pristine (111) facet of Cu, ordered monolayer of the phosphonic acid C12H27O3P (R-PO(OH)2 → RPO3H* + ½ H2, R = dodecyl), grafting density 3.64 molecules/nm², 1 per simulation cell; rev-vdW-DF2; tail gauche bond count: 0 per cell; mean number of adsorbate–substrate bonds: 3 per molecule; average O–Cu bond length (molecule–surface): 2.16 Å
hydroxyl-covered (0001) plane of α-phase Al₂O₃ with 15.3 × 10¹⁴ bridging OH groups per cm², ordered monolayer of the aminosilane C12H29NSi (O-H* + R-SiMe2(NMe2) → O-SiMe2R* + HNMe2, R = octyl), grafting density 3.41 molecules/nm², 2 per simulation cell; rev-vdW-DF2; tail gauche bond count: 0 per cell; mean number of adsorbate–substrate bonds: 1 per molecule; average Si–O bond length (molecule–surface): 1.67 Å